Computed values

Q: What does r2SCAN give for orthorhombic Ti6SiC4 (space group Cmcm)?
A: The formation energy per atom is -0.95 eV/atom.

Q: What does r2SCAN give for stannite-type CuZn2GaS4?
A: The formation energy per atom is -0.85 eV/atom.

Task: estimate the r2SCAN result for tetragonal Li3SrPd (space group I4mm).
Answer: formation energy per atom -0.22 eV/atom

Q: What does r2SCAN give for monoclinic CuZn2AlSe4 (space group Cm)?
A: The formation energy per atom is -0.78 eV/atom.

Q: What does r2SCAN give for monoclinic SrAlSiN3 (space group P21)?
A: The formation energy per atom is -1.47 eV/atom.

Q: What does r2SCAN+rVV10 give for orthorhombic silicon diphosphide (space group Pbam)?
A: The formation energy per atom is -0.15 eV/atom.

Q: What does r2SCAN give for monoclinic Ba2TiOF6 (space group Cc)?
A: The formation energy per atom is -3.99 eV/atom.

Q: What does r2SCAN give for rhombohedral SrCa4O5 (space group R-3m)?
A: The formation energy per atom is -3.15 eV/atom.